First-principles data

formula & case & functional & remark & result \\
\hline
surface reaction (CH3)2NNH2* → CH3N(CH2)NH2* + H* on the (0001) face of ruthenium at an initial methylcyclopentadienyl (MeCp) coverage of 1.9 nm⁻² & 1.59 nm² of surface per periodic cell & harmonic transition-state theory on r2SCAN+rVV10//rev-vdW-DF2 & the same calculation in rev-vdW-DF2 missed its lab check on clean surfaces' barriers; may be too fast, as any rise to the separated fragments isn't counted & 200 °C forward rate constant, log10(k/s⁻¹) 7.9; 300 °C forward rate constant, log10(k/s⁻¹) 8.7; 400 °C forward rate constant, log10(k/s⁻¹) 9.3 \\
reaction Ir(EtCp)(chd)* → Ir(cyclo[C(CHCH3)CHCHCHCH])(chd)* + H* on Ir(111) precovered with 3.7 NH per nm² & 1.61 nm² cell, chd: 1,3-cyclohexadiene & harmonic transition-state theory on r2SCAN+rVV10//rev-vdW-DF2 & the same calculation in rev-vdW-DF2 missed its lab check on clean surfaces' barriers; the layer has a lower arrangement that the search missed; the search may have missed a lower arrangement of the layer; may be too fast, as any rise to the separated fragments isn't counted & 200 °C forward rate constant, log10(k/s⁻¹) 3.2; 300 °C forward rate constant, log10(k/s⁻¹) 4.9; 400 °C forward rate constant, log10(k/s⁻¹) 6.1 \\
reaction MoO2(acac)2* → MoO2(CH3C(O)CHC(CH2)O)(acac)* + H* on Mo(321) precovered with 16.2 B per nm² & 1.67 nm² cell, acac: acetylacetonate & harmonic transition-state theory on optB88-vdW//rev-vdW-DF2 & the same calculation in rev-vdW-DF2 missed its lab check on clean surfaces' barriers; may be too fast, as any rise to the separated fragments isn't counted & 200 °C forward rate constant, log10(k/s⁻¹) 4.2; 300 °C forward rate constant, log10(k/s⁻¹) 5.5; 400 °C forward rate constant, log10(k/s⁻¹) 6.4; log10 of the probability of reaction per surface impingement from the gas at 300 °C 0.0 \\
HCHO* → HCO* + H* on Rh(111) precovered with 11.9 F/nm² & 1.01 nm² of surface per periodic cell & harmonic transition-state theory on optB88-vdW//rev-vdW-DF2 & the same calculation in rev-vdW-DF2 missed its lab check on clean surfaces' barriers; the barrier may be too high, as the path starts above the reactants' lowest state; only an estimate, as no saddle converged & 200 °C forward rate constant, log10(k/s⁻¹) -1.4; 300 °C forward rate constant, log10(k/s⁻¹) 1.2; 400 °C forward rate constant, log10(k/s⁻¹) 3.0 \\